formula  space group  case  functional  remark  result
Ca2MnF6  I4/mmm  -  r2SCAN+U+rVV10  -  V/N 12.6 Å³/atom
HfTeSe  P2_1/m  -  r2SCAN+D4  -  energy per unit area required to peel a layer from the bulk 13.7 meV/Å²; E_exf (no vdW term) 3.62 meV/Å²
ZrSnO4  P2/c  (11-1) surface, on: anion  r2SCAN  -  ΔE_H* (anion site) -0.49 eV
SrYScTe4  Pnma  (100) surface, against: water  r2SCAN+rVV10  -  ionization potential (semilocal DFT) 4.32 eV; semilocal EA 3.61 eV
NaTa3N5  Cmcm  compare: mixture  RPBE against the same mixture relaxed again  -  RPBE energy relative to the mixture of competing phases 49 meV per atom
RbHgBr3  C2/c  -  r2SCAN+rVV10  -  formation energy from the elements -1.13 eV per atom
Zn4Sn3MoP16O48  P1  -  r2SCAN  the magnetic order is undecided  maximum local moment m_max 2.19 μ_B; magnetic polarization J 0.05 T; min(E_non-FM) − E_FM 0.0 meV per magnetic atom
ordered Mg0.2Zn0.8O  I-4m2  -  r2SCAN+rVV10  -  modulus of rigidity (G) 41 GPa; tensile modulus 114 GPa